Calculated properties

Compound & Symmetry & Case & Theory & IP [eV] \\
\hline
Cs3LuAs2 & Ibam & (010) surface & DFT (r2SCAN) & 1.6 \\
Li2LuBiTe4 & P2/m & (001) surface & r2SCAN+rVV10 & 4.5 \\
Cd$_{6}$Te$_{5}$S & P3m1 & (11$\bar{2}$0) face & r2SCAN+rVV10 & 5.6 \\
Na$_{2}$Ba$_{3}$Ca$_{5}$B$_{6}$N$_{12}$ & R$\bar{3}$m & (01$\bar{1}$2) face & DFT (r2SCAN) & 3.0 \\